Calculated properties

When substitutional iron on the molybdenum site in a sheet of TaMoS4 (with 16.7% iron) is calculated with PBE (remark: doubtful), the work function Φ is 5.8 eV.
When a (0 0 1)-oriented surface of TiGeSi in C2/c, no. 15 (8.7 Å thick film) is calculated with PBE, the work function Φ is 3.8 eV.
We ran PBE on the (111) surface of L12 NbCo3 in Pm-3m (6.2 Å film) and found that its work function Φ is 4.9 eV.
We ran PBE on a (0 1 0)-oriented surface of Ta2W2Mo in Fmm2, no. 42 (4.6 Å thick film) and found that its work function Φ is 4.7 eV.
We ran PBEsol on a (0 0 1)-oriented surface of fcc nickel (5.2 Å thick film) and found that its work function Φ is 5.0 eV. When it is measured, the work function is 5.22 eV ((001) face).
We ran PBEsol on a (1 0 0)-oriented surface of HfZrN in Pmn2_1, no. 31 (6.5 Å thick film) and found that its work function Φ is 3.2 eV.
When a (1 0 0)-oriented surface of Sc2InN3 in C2/m, no. 12 (14.2 Å thick film) is calculated with LDA, the work function Φ is 4.4 eV.
We ran r2SCAN on a (1 0 0)-oriented surface of YNi2Si2 in I4/mmm, no. 139 (7.9 Å thick film) and found that its work function Φ is 4.3 eV.
When a (11-20)-oriented surface of GaAl4Sb5 in R3m, no. 160 (6.5 Å thick film) is calculated with PBEsol (remark: doubtful), the work function Φ is 4.9 eV.
We ran r2SCAN on the (010) surface of Pd2GeSi in Pmc21 (12.6 Å film) and found that its work function Φ is 4.3 eV.
We ran r2SCAN on a (11-20)-oriented surface of CoAuIn2Al2 in R-3m, no. 166 (4.2 Å thick film) and found that its work function Φ is 4.1 eV.
We ran PW91 on a sheet of NbWTe3S (remark: doubtful) and found that its work function Φ is 4.7 eV.